Calculated properties

Task: estimate the ωB97X-D3(BJ) result for the product complex (PC) for PtF₆ + HCl → PtClF₅ + HF (protolysis, gas phase) (triplet spin state).
Answer: d(Pt–F) for the bond broken by the reaction 3.32 Å, platinum-fluorine bond order from Mayer analysis for the bond that the reaction breaks 0.04, d(H–Cl) for the bond broken by the reaction 2.56 Å, hydrogen-chlorine bond order from Mayer analysis for the bond that the reaction breaks 0.00, platinum–chlorine distance for the bond that the reaction forms 2.34 Å and Mayer bond order of the new Pt–Cl bond made by the reaction 0.60